## CuMg30ZnO32 in P4/mmm
r2SCAN results
magnetic moment per atom: 0.0 Bohr magnetons per atom

## BaMg3Ir in Pm-3m
r2SCAN results
plasma energy ħω_p: 4.36 eV
square root of the mean-square Fermi velocity: 6.09 ×10⁵ m/s
ρλ: 17.3 ×10⁻¹⁶ Ω m²

## C14H12O2 in P-1
r2SCAN+rVV10 shifted to the HSE06 gap results
absorption threshold for vertical transitions at α = 1 μm⁻¹: 4.25 eV
calculated absorption onset energy minus bandgap: 0.06 eV
absorption threshold for vertical transitions at α = 10 μm⁻¹: 4.30 eV
direct absorption coefficient at 589 nm: 0.00 per μm
theoretical maximum power conversion efficiency of a 0.5 μm thick solar cell from direct absorption: 0.0 %

## Fe(SeO3)F in P2_1/c
r2SCAN+U results
electron effective mass along a direction 35° from [100]: 24 m_0

## ordered K0.8Na0.2Cl in R-3m
HSE06 results
calculated band-gap energy: 6.5 eV

## BaSrMgSbP in Cmc2_1, Sb-121 Moessbauer spectrometry
r2SCAN+rVV10 results
δIS (Sb, rel. to InSb): 1.46 mm/s
Sb quadrupole interaction eQV_zz: 6.07 mm/s
main component Vzz of the EFG tensor at Sb: -13.8 ×10²¹ V/m²
quadrupole asymmetry parameter for antimony: 0.43

## CuIBr in P2_1/c
r2SCAN+U+rVV10 results
Cu 3d partial density of states at the Fermi level per eV per Cu atom: 0.69
I 5p partial density of states at the Fermi level per eV per I atom: 0.41
Br 4p partial density of states at the Fermi level per eV per Br atom: 0.79

## NpFeCoP2 in I-4m2
r2SCAN results
DOS at EF: 0.33 per eV per atom

## Sr2InTaO6 in I4/m
r2SCAN results
5s orbital population per In atom (occupied states): 0.5
VBM-referenced center of mass of the occupied In 5s partial DOS: -5.19 eV
5p orbital population per In atom (occupied states): 0.7
VBM-referenced center of mass of the occupied In 5p partial DOS: -3.19 eV
5d orbital population per Ta atom (occupied states): 2.4
VBM-referenced center of mass of the occupied Ta 5d partial DOS: -3.23 eV

## Y6Zn5Sn in Immm
r2SCAN results
4d orbital population per Y atom (occupied states): 2.4
centroid of the occupied Y 4d PDOS (EF = 0): -1.79 eV
3d orbital population per Zn atom (occupied states): 9.9
centroid of the occupied Zn 3d PDOS (EF = 0): -7.21 eV
5s orbital population per Sn atom (occupied states): 1.4
centroid of the occupied Sn 5s PDOS (EF = 0): -7.80 eV

## SrFe2F6 in C2/m
r2SCAN+U results
main component Vzz of the EFG tensor at Sr: -2.19 ×10²¹ V/m²
quadrupole asymmetry parameter for strontium: 0.23
Sr quadrupolar coupling constant CQ (absolute value): 16.2 MHz
maximum strontium nuclear quadrupole resonance (NQR) frequency: 2.68 MHz
main component Vzz of the EFG tensor at Fe: 17.9 ×10²¹ V/m²
quadrupole asymmetry parameter for iron: 0.09

## Ag2BiF5 in Pnma
r2SCAN results
2p orbital population per F atom (occupied states): 5.7
VBM-referenced center of mass of the occupied F 2p partial DOS: -3.76 eV

## AcAgOS in P4/nmm
r2SCAN results
2p orbital population per O atom (occupied states): 4.6
VBM-referenced center of mass of the occupied O 2p partial DOS: -2.37 eV
3p orbital population per S atom (occupied states): 4.8
VBM-referenced center of mass of the occupied S 3p partial DOS: -2.37 eV

## Ca2Pd4AuAs3 in P-4m2
r2SCAN results
R at λ = 450 nm: 41 %
R at λ = 550 nm: 49 %
R at λ = 633 nm: 57 %
R at λ = 650 nm: 58 %

## Ca3Au2Bi in P-3m1
r2SCAN results
D(EF) with spin-orbit interaction: 0.33 per eV per atom

## CaVAs2O7 in P2_1/c
r2SCAN+U results
mean Ca Bader volume: 12.7 Å3
mean V Bader volume: 8.0 Å3
mean As Bader volume: 12.3 Å3
mean O Bader volume: 15.4 Å3

## RaCm2F8 in C2/m
r2SCAN results
total moment μ_tot: 0.00 μB per formula unit

## Ca4Ni4Sn3 in Cmcm, Sn-119 Moessbauer spectrometry
r2SCAN results
mean IS (vs. CaSnO3 or SnO2): 1.68 mm/s

## ScRuZn4 in F-43m
r2SCAN results
bulk modulus K: 137 GPa

## YCu8Zn4 in I4/mmm
r2SCAN results
mean Y Bader volume: 14.9 Å3
mean Cu Bader volume: 13.7 Å3
mean Zn Bader volume: 12.8 Å3

## iron thioaluminate (FeAl2S4) in I-4
r2SCAN results
3d orbital population per Fe atom (occupied states): 6.3
VBM-referenced center of mass of the occupied Fe 3d partial DOS: -3.13 eV
3p orbital population per Al atom (occupied states): 1.6
3p orbital population per S atom (occupied states): 4.8
VBM-referenced center of mass of the occupied S 3p partial DOS: -3.61 eV

## La2ScPt3Ga4 in P-4m2
r2SCAN results
La 5d partial density of states at the Fermi level per eV per La atom: 0.65
La 4f partial density of states at the Fermi level per eV per La atom: 0.11
Sc 3d partial density of states at the Fermi level per eV per Sc atom: 0.99
Pt 5d partial density of states at the Fermi level per eV per Pt atom: 0.28
Ga 4s partial density of states at the Fermi level per eV per Ga atom: 0.046
Ga 4p partial density of states at the Fermi level per eV per Ga atom: 0.52

## Mg8AgZn2 in C2/m
r2SCAN results
unscreened free-carrier plasma energy ħω_p: 6.18 eV
minimum Drude plasma frequency over polarization directions: 5.82 eV
lowest plasmon frequency: 10.99 eV
−ε1/ε2 at 633 nm: 1.5
αs (opaque sample): 18 %
VLT (10 nm film): 17 %

## NiIr3Ge4 in Pm
r2SCAN results
volume per atom: 15 Å³ per atom